Calculated properties

compound & space group & case & functional & remark & result & measured \\
\hline
InGa$_2$Al$_2$As$_5$ & I$\bar{4}$m2, #119 & (001) biaxial strain, ε$_∥$ = +3%, ε$_⊥$ = 0 & GFN1-xTB (tight binding) & - & strain-induced change in total energy 16.45 meV per atom; mean biaxial stress (tension positive) 3.489 GPa & - \\
Pb$_2$GaSbO$_6$ & P4/mmm, #123 & - & PBE & - & bulk elastic modulus 144 GPa & - \\
MgCd$_3$S$_2$Se$_2$ & Cm, #8 & -2% biaxial strain parallel to (001) & PBEsol & - & reciprocal of the direction-averaged inverse hole effective mass 0.268 m_0; strain-induced change in total energy 4.263 meV per atom; mean biaxial stress (tension positive) -1.231 GPa & - \\
Co$_3$NiSi$_8$ & Cmmm, #65 & at a pressure of 15 GPa & PBE & - & average volume per atom 12.1 Å^3/atom & - \\
Sc$_3$YAl$_2$N$_6$ & Cm, #8 & - & MACE-MPA-0 (machine-learned potential) & - & ΔE$_f$ -1.54 eV/atom & - \\
Sr2ZrRuO6 & I4/m & +1.2% uniaxial strain along [100] & PBEsol & - & net magnetic moment μ 0.20 μB per atom & - \\
TaNb$_2$Ru$_9$ & Cmmm, #65 & - & optB88-vdW & doubtful: it includes the strain energy of another functional's geometry & ΔE$_f$ -0.15 eV/atom & - \\
wurtzite carborundum & - & starting from the wurtzite structure & PBE+D3 & doubtful: it includes the strain energy of another functional's geometry & ΔE$_f$ -0.28 eV/atom & SiC (phase not stated): formation enthalpy -65.3 kJ/mol (298 K) \\
CsScSeTe & Fmmm, #69 & lattice parameters set to CsAlSeTe values & PBEsol & - & computed VBM–CBM gap 1.42 eV & - \\
CdZnIn4O8 & F-43m & -0.75% uniaxial strain along [001] & r²SCAN & - & strain-induced change in total energy 0.298 meV per atom; σ (uniaxial, tension positive) -0.796 GPa & - \\
Fe$_4$C$_2$AsCl & P$\bar{6}$m2, #187 & - & LAK & - & mean density of states in a window of roughly ±0.2 eV centred on E$_F$ 0.514 states/eV per atom; spin polarization P close to the Fermi level -17.95 %; largest local magnetic moment (spin contribution) 2.691 μ_B & - \\
ordered P$_2$S$_{1.5}$Se$_{1.5}$ & Cm, #8 & - & PBE+D3(BJ) & doubtful & mean density of states in a window of roughly ±0.2 eV centred on E$_F$ 0.102 states/eV per atom & - \\